First-principles data

Calculations on breithauptite (NiSb) (P63/mmc) (-2% uniaxial strain along [0001]) with LAK yield a DOS near EF (about ±0.2 eV) of 0.486 states/eV per atom, an average vF of 6.195 10⁵ m/s, an E_strain of 2.830 meV/atom and a longitudinal stress in uniaxial tension (+) or compression (−) of -2.582 GPa.
Calculations on Ba2HfPbO6 (barium hafnium lead oxide) (P4/mmm, #123) (+1.2% uniaxial strain along [001]) with PET-OMAD-S+D3(BJ) (machine-learned potential) yield an E_strain of 1.570 meV/atom and a longitudinal stress in uniaxial tension (+) or compression (−) of 2.794 GPa.
Calculations on InAl5N5Sb (P3m1, #156) (-2% biaxial strain in the (0001) plane) with PBEsol yield a mean atomic volume of 13.2 Å³ per atom.
Calculations on LiGaTi2O6 (lithium gallium titanium oxide) (P4/mmm, #123) with r2SCAN yield a DOS near EF (about ±0.2 eV) of 0.250 states/eV per atom.
With LDA, we obtain for AgCuCr2O4 (silver copper chromium oxide) (C2/m, #12) a harmonic mean of the directional hole effective masses of 1.088 m_e and a largest local magnetic moment (spin contribution) of 2.715 μB.
Calculations on TaNbP4 (tantalum niobium phosphide) (Cm, #8) (+2.4% uniaxial strain along [100]) with WC yield a mean atomic volume of 16.0 Å³ per atom.
Calculations on HfTiSe4 (Pc) with LDA yield a mean atomic volume of 20.7 Å³ per atom.
With LAK, we obtain for Pt4Co2Ge3 (Amm2) (+1% biaxial strain in the (001) plane) a DOS near EF (about ±0.2 eV) of 0.329 states/eV per atom, a spin polarization near the Fermi level of -35.31 % and a largest local magnetic moment (spin contribution) of 1.600 μB.